DFT results

a pseudomorphic Pd film on Ag(111) was studied in r²SCAN+rVV10 (remark: this method missed its lab check on wetting), where its monolayer binding energy per adatom, relative to atoms in vacuum, for the first ML (> 0 if bound) equals 4.26 eV and its subsurface burial energy of the first monolayer, per atom (negative if burial is favored) equals -0.32 eV. Within ωB97M-V/SMD//B3LYP-D4 with no outer waters, the aqueous equilibrium [AsO2(OH)2]⁻ + C3H4O4 ⇌ [As(C3H2O4)(OH)4]⁻ (ligand, in any protonation state: malonate) (remark: not checked against measurements, and ωB97M-V/SMD's mean absolute error on binding constants is 8.1 log units) is found to have a log10(K_eq) at T = 25 °C of -2.8 and a ΔG°_rxn(25 °C) of 15.9 kJ/mol. Within HSE06 on r²SCAN geometries, an In atom (bonded to 5 O; 3.19 Å from the defect) at interstitial H (charge -1; as H on metal; nearest metals Zn at 1.7 Å, In at 1.8 Å, Ga at 2.9 Å, Zn at 3.0 Å and In at 3.2 Å) in amorphous InGaZnO4 (remark: such values missed their lab check, which had only other elements; a learned potential made the glass; usually not the lowest form at this charge; includes a lasting rearrangement of the glass) is found to have a ¹¹⁵In quadrupole coupling C_Q (eQV_zz/h) of -241 MHz. The reaction SiCl3* + H* → SiCl2* + HCl(g) (elimination from an adsorbed fragment; the group's Cl leaves with the other site's H, and its Si atom bonds to that site) at neighbouring atoms of two dimers in one row (Ge-SiCl3 and Ge-H) on otherwise H-covered Si(001)-2×1 (2.36 nm² cell) was studied in HSE06-D3(BJ)//r²SCAN+rVV10 (remark: not checked against measurements), where its ΔE_rxn (separated products) equals 1.89 eV, its ΔE(ads. products), pre-desorption reaction energy equals 1.65 eV and its energy cost of desorbing the gaseous product from the surface equals 0.24 eV. one Ti atom on free-standing pristine monolayer h-BN, at 2% biaxial tension (at the transition state for passing through) was studied in r²SCAN+rVV10, where its magnitude of z relative to the sheet midplane equals 0.14 Å, its Bader partial charge of titanium equals 1.56 e, its Hirshfeld magnetic moment of Ti equals 0.74 μ_B, its total magnetization equals 0 μ_B, its shortest Ti–N interatomic distance equals 1.91 Å and its shortest Ti–B interatomic distance equals 2.06 Å. S diffusion in fcc Cu (bulk) was studied in PBEsol (remark: the same calculation in r2SCAN missed its lab check), where its diffusion activation energy Q, including any defect formation equals 1.61 eV. The reaction Hf(OtBu)4 → C16H35HfO4* + H* (by C-H scission; Hf(OtBu)4 = tetrakis(tert-butoxo)hafnium) at a full inhibitor layer of butanethiol (bound by BuSH → C4H9S* + ½ H2; 5.7 per nm²), less one molecule per cell, on Ru (0001), bare (1.57 nm² periodic slab, gas held at 10 Pa) was studied in transition-state theory on r²SCAN+rVV10 (remark: not checked against measurements; with estimated vibrations), where its Arrhenius E_a of the reaction from the adsorbed state at 250 °C equals 1.78 eV, its log10 of the pre-exponential factor for the reaction from the adsorbed state in s⁻¹ at 250 °C equals 11.4, its base-10 logarithm of the unimolecular rate constant from the adsorbed state in s⁻¹ at 250 °C equals -5.8, its log k_b (base 10, backward reaction, s⁻¹) at 250 °C equals 9.1 and its log10 of the reaction probability at 250 °C equals -19.7. Within HSE06 on r²SCAN geometries, an H atom (neighbours In at 1.73 Å (which has 4 O); nearest O at 2.37 and 2.69 Å) at an O vacancy holding two H (charge 0; as two H on metals; the missing O was bonded to 1 In, 1 Ga and 2 Zn; nearest metals Zn at 2.0 Å, Zn at 2.0 Å, Ga at 2.5 Å, In at 2.8 Å and Zn at 3.1 Å) in amorphous multicomponent oxide with In, Ga and Zn cations in a mole ratio of 2:1:2 (remark: such values missed their lab check, which had only other elements; a learned potential made the glass; includes a lasting rearrangement of the glass) is found to have a ²H QCC (C_Q) of 0.059 MHz and a quadrupolar asymmetry parameter η_Q of 0.07. Within r2SCAN, B substituting for Si at the coincidence interface of tetragonal MoSi2(110) with β-Si3N4(0001) (0.53 nm² of interface per solute atom, surface cell ratio 3:1, relative rotation 29.9°, residual Si3N4 strain 3.1% / 2.8%) (remark: not checked against measurements; an idealized interface, with no sites tried inside the Si3N4; the solute relaxes over 1 Å off that site) is found to have an energy change on moving the solute from a substitutional site in bulk MoSi2 to the most stable segregation site of -0.91 eV. A surface Ni atom (bonded to 4 Si, and to F of the adsorbate; 0.1 Å above the adsorbate-free surface's top heavy atom) beside intact adsorbed MoF6 on clean NiSi(010) (Pnma setting, b the shortest axis) (θ = 0.89 nm⁻²) was studied in RPBE ΔSCF on r²SCAN+rVV10 geometries (remark: its lab check passed, but had no case like this; the thin slab distorts; the surface is metastable, as it has a lower form; partly dissociated, with a bond stretched by over 18%; at best metastable, as a reacted form is lower), where its E_B(Ni 2p3/2) − E_B(substrate Ni 2p3/2) equals -0.96 eV. The reaction SiH2Cl2(g) → SiHCl2* + H* (dissociative adsorption; SiHCl2 goes to the P atom and H to the Si atom) at the two atoms of one dimer (bare Si and bare P) on clean silicon (001) surface with a 2×1 reconstruction (lateral cell area of 2.36 nm²) was studied in transition-state theory on rev-vdW-DF2//r²SCAN+rVV10 (remark: r2SCAN+rVV10 missed its lab check on barriers; a lower path may exist), where its log10(rate/s⁻¹) per free site from the gas at 1 Torr, 400 °C equals 0.1, its log10(rate/s⁻¹) per free site from the gas at 1 Torr, 600 °C equals 0.4, its log10(rate/s⁻¹) per free site from the gas at 1 Torr, 800 °C equals 0.7, its log10(rate/s⁻¹) per free site from the gas at 1 Torr, 1000 °C equals 0.9, its common logarithm of the rate constant in s⁻¹ for the adsorbed reactant to cross the barrier at 400 °C equals 7.5 and its common logarithm of the rate constant in s⁻¹ for the adsorbed reactant to cross the barrier at 600 °C equals 8.4. Within r²SCAN + SOC + Boltzmann transport with a constant mean free path, CaBe2Ge2 (P4/nmm) (r2SCAN structure) (remark: the same calculation in r2SCAN missed its lab check; so anisotropic that a polycrystal's value can lie far from the mean) is found to have an ordinary Hall coefficient R_0 at 295 K in a weak field parallel to a (negative for electron-like carriers) of 6.13 ×10⁻¹⁰ m³/C, a normal Hall coefficient at 295 K in a weak magnetic field parallel to c (negative for n-type conduction) of 2.06 ×10⁻¹⁰ m³/C and an orientationally averaged weak-field ordinary Hall coefficient at 295 K of 4.77 ×10⁻¹⁰ m³/C. C2H4 adsorbate on a hydroxylated monoclinic HfO2(-111) surface with terminal and bridging OH coverages of 2.3 and 2.3 per nm², respectively (molecular adsorbate, areal density 0.76 nm⁻²) was studied in r²SCAN+rVV10 (remark: not checked against measurements), where its E_ad (negative values indicate attraction to the surface) equals -0.57 eV. N on O's site in alpha-Al2O3 (R-3c) (charge 0, spin 1/2, about C2 symmetry, nucleus: O with 4 Al at 1.86 to 2.02 Å, 2.69 Å from the atom with the most spin, mean of 2 alike) was studied in HSE06, where its isotropic part of the ¹⁷O hyperfine tensor equals -14.5 MHz, its anisotropic ¹⁷O hyperfine coupling constant b (A∥ = a + 2b) equals -6.65 MHz, its electric quadrupole interaction constant eQV_zz/h of O-17 equals 2.41 MHz, its electric field gradient asymmetry parameter equals 0.54, its integrated spin magnetization in the atom's Voronoi volume equals 0.038 electrons and its s contribution to the site's PAW-sphere spin magnetisation equals 0.002 electrons. The reaction Ga(CH3)3(g) → Ga(CH3)2* + CH3* (dissociative adsorption) at two atoms of one trimer (bare As and bare As) on clean GaAs(111)B(2×2) slab (lateral cell area of 1.66 nm²) was studied in RPBE//r²SCAN+rVV10 (remark: not checked against measurements), where its adsorption energy prior to reaction, negative for binding equals 0.27 eV and its reaction energy for the lowest-energy site found, from separated reactants to product equals 0.22 eV. aqueous-phase silicon–nitrogen bond hydrolysis assisted by H2SO4 in silicon nitride modeled as the SiF3-N(SiH3)2 cluster (associative mechanism, 3 additional explicit waters, preformed etchant complex at 1 mol/L) was studied in LC-ωPBE-D3(BJ)/SMD//B3LYP-D4 (remark: this method missed its lab check), where its ΔG(separated reactants → adduct IM3) at 25 °C equals -8.9 kJ/mol, its Gibbs energy of the fourth transition state relative to the separated reactants (Si-O breaks and 2 H transfers, 25 °C) equals 36.9 kJ/mol, its Gibbs free energy of the fourth intermediate (adduct) relative to the separated reactants at 25 °C equals 9.7 kJ/mol, its relative Gibbs energy of transition state 5 (Si–N scission, 25 °C, separated reactants = 0) equals 26.3 kJ/mol and its product-complex free energy at 25 °C, referenced to the free reactants equals -18.1 kJ/mol. tetragonal P42/nmc HfO2 with Sc and Ta substituting 3.12% and 3.12% of the cations, respectively (0 GPa, Hf30ScTaO64 quasirandom supercell, single configuration) was studied in r2SCAN (remark: the same calculation in r2SCAN+rVV10 missed its lab check; the tetragonal cell is distorted, and is tetragonal only on average; the cell is held, and may deform if free; linear only in small fields; functionals disagree widely), where its orientationally averaged static dielectric constant, clamped cell equals 34.7, its minimum principal value of the static relative permittivity tensor at fixed strain equals 18.7, its intermediate principal low-frequency dielectric constant at constant strain, ionic plus electronic equals 34.2 and its highest principal static relative permittivity at constant strain equals 51.3. CHCH(C)O(ads) on Rh(211) was studied in rev-vdW-DF2, where its shortest C–Rh bond length between adsorbate and surface equals 1.96 Å, its shortest O–Rh bond length between adsorbate and surface equals 1.95 Å, its max. C-C bond length (adsorbate) equals 1.57 Å, its adsorbate C–H bond length equals 1.11 Å and its adsorbate C–O bond length equals 1.41 Å. Within scalar-relativistic LDA, an isolated neutral N–K atom pair (lowest state identified, atoms colliding head-on, vs. initial relative kinetic energy) (remark: not checked against measurements) is found to have a r_min at 1 eV of 1.585 Å, a r_min at 3 eV of 1.374 Å, a r_min at 10 eV of 1.142 Å, a r_min at 30 eV of 0.945 Å, a r_min at 100 eV of 0.736 Å and a r_min at 300 eV of 0.539 Å. Within DD-RSH-CAM, a B substitutional on Si in FeSi-type RuSi is found to have a d_NN(B–Ru) at q = -1 of 2.24 Å and a B displacement from the ideal lattice site, charge state -1 of 0.15 Å. the reaction SiBr2I* → SiBrI* + Br* on Si-terminated Mo3Si(110) was studied in rev-vdW-DF2 (remark: not checked against measurements), where its reaction energy with each species adsorbed separately equals 0.08 eV. an O vacancy near the interface of amorphous Al2O3 on ZnO(11-20) (2.1 Å into the amorphous Al2O3 from interface 1, total charge +1, reaction: H in the O vacancy → the vacancy + H on a nearby anion) was studied in HSE06 (remark: one path at one site in one model; an end point may not be fully relaxed; not checked against measurements), where its forward energy barrier equals 2.67 eV. the gas-phase ion-pair formation e⁻ + GeMeI3 → GeMeI2⁺ + I⁻ + e⁻ was studied in ωB97M-V//ωB97X-D3(BJ) (remark: not checked against measurements), where its thermochemical threshold at 0 K equals 6.82 eV. Within r²SCAN-D4//ωB97X-D3(BJ), the gas-phase dissociative electron attachment e⁻ + MgCp(SMe) → Mg(SMe) + Cp⁻ (remark: not checked against measurements) is found to have a thermochemical threshold at 0 K of 1.73 eV. Within r²SCAN + SOC, PtZrSi (No. 62) (r2SCAN-relaxed structure, b < a < c) (remark: its Fermi surface is small, so slight doping could change this greatly) is found to have a ρ₀λ product along a (constant mean free path approximation) of 193 ×10⁻¹⁶ Ω m², a ρ₀λ product along b (constant mean free path approximation) of 111 ×10⁻¹⁶ Ω m², a resistivity–mean free path product for transport along c, constant-λ approximation of 179 ×10⁻¹⁶ Ω m² and a ρλ product (constant mean free path, from the direction-averaged conductivity) of 152 ×10⁻¹⁶ Ω m². Within G0W0@r²SCAN + r²SCAN+rVV10 relaxation energies, a Na substitutional on Mo in 2H-MoS2 (No. 194) (remark: a charge may not be stable; a lower state may be missing; an unsure finite-size correction; a doubtful quasiparticle; not converged with the cell's size; not checked against measurements) is found to have a (2-/3-) charge transition level above the VBM of 1.52 eV. the gas-phase reaction InMe3(NCMe) → InMe3 + MeCN (NCMe: acetonitrile) was studied in PBE0-D3(BJ) (remark: this method missed its lab check), where its bond strength as the dissociation enthalpy at T = 298 K equals 39.5 kJ/mol and its reaction entropy ΔS_r (298 K, 1 bar) equals 128 J/(mol K). a slab model of the antipolar orthorhombic Pbca Hf0.5Zr0.5O2 (211) surface (free-standing, 5 cation layers) (indices based on a 10.0 × 5.2 × 5.1 Å unit cell, layered Hf/Zr ordering, bare surfaces) was studied in r²SCAN+rVV10 (remark: not checked against measurements), where its surface stress along the 7.29 Å cell edge (tensile positive) equals 3.79 N/m, its surface stress τ transverse to the 7.29 Å unit-cell edge (τ > 0 tensile) equals 3.84 N/m and its absolute value of the shear surface stress τ_xy with x parallel to the 7.29 Å lattice vector equals 0.13 N/m. The reaction HF(g) → F(surface) + 1/2 H2(g) on iridium (111) surface, bare before adsorption, with 15.7 × 10¹⁴ F atoms/cm² adsorbed (A = 0.76 nm² per surface cell) was studied in RPBE//r²SCAN+rVV10 (remark: r2SCAN+rVV10 missed its lab check), where its mean differential reaction energy over the range from zero to this coverage equals 0.67 eV. a single N-for-O substitution in an amorphous oxide with cation composition In:Ga:Zn = 4:2:3 (relative to half a molecule each of N2 and O2, electron chemical potential at the CBM, O site originally bonded to In at 2.07, 2.10 and 2.17 Å) was studied in DD-PBE0 (remark: a learned potential made the glass; not checked against measurements, and a related check on crystals missed; a single hole may be bound too weakly; one site in one model), where its defect formation energy, q = 0 equals 4.68 eV. Within transition-state theory on rev-vdW-DF2//r²SCAN+rVV10, the reaction C2H2(g) → C2H2* (addition to dangling bonds; one C atom bonds to the bare site) at a bare Si atom on 4H-SiC(0001), otherwise H-terminated (with an H-terminated Si neighbour, 0.98 nm² supercell) (remark: r2SCAN+rVV10 missed its lab check on barriers) is found to have a log10(rate/s⁻¹) per free site from the gas at 1 Torr, 1100 °C of 4.4, a log10(rate/s⁻¹) per free site from the gas at 1 Torr, 1350 °C of 4.4 and a log10(rate/s⁻¹) per free site from the gas at 1 Torr, 1600 °C of 4.5. Within r²SCAN+rVV10, (cyclopentadienyl)tris(dimethylamido)hafnium adsorbed on a full inhibitor layer of HCOOH (bound by HCOOH → CHO2* + ½ H2; 7.4 per nm²), less one molecule per cell, on W (110), bare (slab cell with a surface area of 1.48 nm²) is found to have a minimum Hf(molecule)–H(inhibitor) distance of 2.93 Å, a height of the precursor Hf atom above the topmost heavy atom of the undisturbed layer of 3.7 Å and a total Bader charge of the adsorbed molecule of 0.02 e.